Computed values

Measurements on BaWO4 (I41/a) find a formation enthalpy of -407.7 kcal/mol (298 K). tetragonal barium tungstate was studied in r2SCAN meta-GGA, where its ΔEf equals -2.88 eV atom⁻¹.
Within r2SCAN meta-GGA, Zr3In (111) in Pm-3m is found to have a r2SCAN-calculated hydrogen adsorption energy ΔE_H of -1.34 eV.
HgBeTe2 in I-42d (start: r²SCAN) was studied in G0W0@r²SCAN, where its minimum direct G0W0 band gap (r2SCAN starting point) equals 2.08 eV and its ΔEg (direct minus fundamental, G0W0 from r²SCAN) equals 0.00 eV.
NiTeO4 in P2_1/c was studied in r²SCAN+U, where its ΔEf equals -1.22 eV atom⁻¹.